perovskite PbZrO3, stress-free, space group R3c, pseudocubic axes a ≤ b ≤ c by PBEsol (remark: not checked against measurements) -> average Zr polar off-centering along a 0.123 Å, average Zr polar off-centering along b 0.123 Å, average polar displacement of Zr along c 0.123 Å
Sr3Zr2O7 in the Ruddlesden-Popper structure, stress-free, space group Cmc21, the ideal Ruddlesden-Popper cell's axes a ≤ b by LDA (remark: not checked against measurements) -> average Zr polar off-centering along a 0.020 Å, average Zr polar off-centering along b 0.020 Å, average polar displacement of Zr along c 0.000 Å, polarization P from ionic displacements and formal charges 7.0 μC/cm²
perovskite BaZrO3 with 2 Ca for Ba in 8 formula units, one quasi-random cell, stress-free, space group Pmm2, pseudocubic axes a ≤ b ≤ c by r2SCAN+rVV10 (remark: not checked against measurements; the perovskite cell's tilts and polarity may come from its cation order; includes local shifts around the defects) -> average Zr polar off-centering along a 0.000 Å, average Zr polar off-centering along b 0.000 Å, average polar displacement of Zr along c 0.036 Å